Computed values

According to LDA, a 5-layer stack of BN in Ab Ba Cb Bc Cb stacking (sites lettered from the bottom, anions in capitals) (remark: not checked against measurements; the LDA lacks long-range dispersion) has an interlayer binding energy (per interface) of 10.09 meV/Å².

At the r2SCAN+rVV10 level, a 5-layer stack of H-MoTe2 in AbA BcB AbA BcB AbA stacking (anion positions in capital letters, lowest atomic plane first) (remark: not checked against measurements) shows an interlayer binding energy (per interface) of 21.64 meV/Å², an electrostatic potential step (vacuum above minus below) of 0.0 mV and an out-of-plane 2D polarization (positive upward) of 0.000 pC/m.

At the rev-vdW-DF2 level, a parallel bilayer of WSe2 sliding from AbA BcB to AbA CaC stacking (at +1% biaxial strain, sites lettered from the bottom, anions in capitals) (remark: not checked against measurements; sensitive to the choice of valence shells) shows an interlayer binding energy of 22.11 meV/Å², a sliding barrier of 17.15 meV per unit cell, a sliding barrier per area of 1.784 meV/Å² and a peak interlayer shear stress of 470 MPa.

At the LDA level, few-layer MoS<sub>2</sub> (7 layers, AbA BcB CaC AbA BcB CaC AbA stacking order) (anion positions in capital letters, lowest atomic plane first) (remark: not checked against measurements; the LDA lacks long-range dispersion) shows an interlayer binding energy (per interface) of 12.55 meV/Å².

At the LDA level, a 5-layer stack of WS2 in AbA BcB AbA BaB CbC stacking (sites lettered from the bottom, anions in capitals) (remark: not checked against measurements; the LDA lacks long-range dispersion) shows an interlayer binding energy (per interface) of 12.24 meV/Å².